Calculated properties

Si(110) with adsorbed H covering the rest of the surface, band of the symmetric Si-H stretch of SiH2 bonded to C and Si (one mode per cell) at the reacting site before the step SiH2CH3* → SiH* + CH4(g) (at two bonded surface atoms (Si-SiH2CH3 and Si-H)), simulation cell of 1.3 nm²; rev-vdW-DF2; mean length of the bonds involved in the stretch: 1.497 Å